Calculated properties

crystal  space group  case  functional  remark  surface energy σ [J/m²]
C54 TiSi2  Fddd  (110) surface, 6.2 Å film  HSE06  doubtful: it includes the strain energy of another functional's geometry  2.2